Calculated properties

Crystal	Space group	Method	Perceptual lightness L*	Colour parameter a*	b* (CIELAB color)	Chroma (C*ab)
CuAg4Au4	I4/mmm	r²SCAN	90	2	26	26
Ni9Zn2Ge	P4/mmm	r²SCAN	85	-1	4	4
Sn5AsTe4	I4/mmm	r2SCAN+rVV10	89	2	4	4
YbPdIn2	Cmcm	r²SCAN	78	0.00	-1	1